Computed values

palladium platinum fluoride (PdPtF6) [R-3] (under uniaxial strain of -1% in the [0001] direction) was studied in r2SCAN, where its near-Fermi-level density of states (DOS, window half-width ≈ 0.2 eV) equals 1.104 states/eV per atom.

Within PET-MAD-S 1.6 (machine-learned potential), CdLaYAl intermetallic [F-43m] (remark: without LO-TO splitting) is found to have a top zone-centre optical mode of 188 cm⁻¹.